DFT results

Formula & Symmetry & System & Theory & Remark & Result \\
\hline
adlayer of TiCp on Al-terminated γ-TiAl(110) & - & supercell area of 1.37 nm² & rev-vdW-DF2 & not checked against measurements; at best metastable in rev-vdW-DF2 & average formation energy per adsorbate at a coverage of 5.1 nm⁻², relative to bulk Ti and gas-phase CH4 and H2 4.84 eV \\
half-Heusler MgCuSn & - & - & PBEsol + Boltzmann transport with electron-phonon scattering & the same calculation in r2SCAN missed its lab check on Hall coefficients for a constant mean free path & 295 K ordinary Hall coeff. (low field, − for electrons, + for holes) 2.09 ×10⁻¹⁰ m³/C; phonon-limited Hall mobility μH at 295 K 38 cm²/(V s) \\
diamond cubic elemental silicon & - & substitutional B dopant, q = -1, without phonon-carrier scattering & HSE06 (partly with r2SCAN force constants) + T-matrix and Boltzmann transport & the same calculation in r2SCAN missed its lab check on dopants that give free carriers & lattice thermal conductivity at 300 K for a defect concentration of 1 × 10¹⁷ cm⁻³ 174 W/(m·K); phonon thermal conductivity at 300 K and a defect density of 1 × 10¹⁸ cm⁻³ 173 W/(m·K); lattice thermal conductivity at 300 K for a defect concentration of 1 × 10¹⁹ cm⁻³ 167 W/(m·K); phononic thermal conductivity at 300 K with 1 × 10²⁰ defects per cubic centimeter 136 W/(m·K); 300 K lattice thermal conductivity at a defect density of 1E21 cm-3 79.4 W/(m·K) \\
otherwise clean Si(001)-2×1, with its top layer of Ge & - & reaction CH(CH3)2* → H* + C3H6(g) (β-hydride elimination; the group's β H atom goes to a surface Ge atom that is two bonds from its site) at the two atoms of one dimer (Ge-CH(CH3)2 and Ge-H), cell area 2.36 nm² & HSE06-D3(BJ)//r2SCAN+rVV10 & not checked against measurements; a state with two lone dangling bonds may have a lower, spin-polarized form & energy of the separated products relative to the initial state 2.04 eV; reaction energy (to the adsorbed products, before desorption) 1.16 eV; energy required to desorb the gaseous product 0.88 eV \\
asymmetric Σ3 (11 11 -7)/(-1 -1 17) tilt boundary about [1-10] in face-centred cubic aluminum & - & - & RPBE & not checked against measurements; a lower structure may exist & work of separation into two free surfaces 1.42 J/m^2 \\
orthorhombic LiLaGe2 & Pnma, orthorhombic & DFT-r2SCAN optimised structure, b0 < a0 < c0 & HSE06 + Boltzmann transport with a constant relaxation time & the same calculation in r2SCAN missed its lab check on Hall coefficients for a constant mean free path; so anisotropic that a polycrystal's value can lie far from the mean & ordinary Hall effect (OHE) coefficient in a weak a-axis magnetic field at 295 K (negative for electrons) -12.3 ×10⁻¹⁰ m³/C; ordinary RH (B ∥ b, B → 0, 295 K) -9.59 ×10⁻¹⁰ m³/C; ordinary weak-field Hall coefficient at 295 K with the field along the c axis (negative for electron-like carriers) 4.19 ×10⁻¹⁰ m³/C; orientationally averaged weak-field ordinary Hall coefficient at 295 K -5.90 ×10⁻¹⁰ m³/C \\
amorphous Al2O3 with 7.2 OH/nm² & - & reaction O-H* + PH2(tBu) → O-PH(tBu)* + H2 (PH2(tBu) = (tert-butyl)phosphine), surface cell area 1.11 nm² & r2SCAN+rVV10 & not checked against measurements; one patch of a glass that a learned potential made; the slab has a lower form & ΔEr for forming the adsorbed products from the non-interacting reactants -0.55 eV; ΔE_rxn (separated reactants → separated products) -0.48 eV; gaseous product desorption energy 0.06 eV \\
CH2CHCCH_ad → CH2CHCC_ad + H_ad on PtSi (011) (Si-terminated, axes b < a < c) & - & - & r2SCAN+rVV10//rev-vdW-DF2 & not checked against measurements; the surface itself rearranges & reaction energy for separately adsorbed reactants and products 0.58 eV \\
wurtzite Al0.67Sc0.33N with Mg on 2.08% of the cation sites and Ti on 2.08% of the cation sites & - & stress-free, one quasi-random Al30Sc16TiMgN48 cell & PBEsol & the same calculation in r2SCAN+rVV10 missed its lab check & electromechanical coupling coefficient k_t² 26.6 % \\
gas-phase dissociation TaF4(OiPr)⁺ → TaF3(OiPr) + F⁺ & - & - & ωB97M-V//ωB97X-D3(BJ) & not checked against measurements & E_diss at 0 K 13.30 eV \\
perovskite-phase SrZrO3 with Ba occupying 2 of the Sr sites in 8 formula units & - & one SQS supercell relaxed to zero stress, P21/m symmetry, apc ≤ bpc ≤ cpc, monodomain, fixed-strain response at T = 0 K & LDA & not checked against measurements & b-axis relative permittivity between −1 and +1 MV/cm 38.3; P_ind along b at 1 MV/cm 3.30 μC/cm2; b-axis energy storage density (ESD) at 1 MV/cm 1.65 J/cm³ \\
Ir(cyclo[CCH2CH2CHCHCH2CH2CH])Cp adsorbed on Ir(111) & - & - & optB88-vdW//rev-vdW-DF2 & the same calculation in rev-vdW-DF2 missed its lab check & formation energy referenced to solid Ir and gas-phase CH4 and H2 11.02 eV \\